We ran DFT (r2SCAN) on O_i at the NiAl(110)/w-AlN(000-1) (N-terminated) commensurate interface (most favorable segregation site, 1 solute per 0.93 nm², supercell with 8:11 surface cells, rotation angle 12.4°, in-plane strains in AlN of 3.7% and -2.7%) (remark: an idealized interface, with no sites tried inside the AlN) and found that its shortest O-Al distance from the solute is 1.79 Å, its Bader charge of the O solute is -1.79 e and its Voronoi volume of the O solute is 11.9 Å³.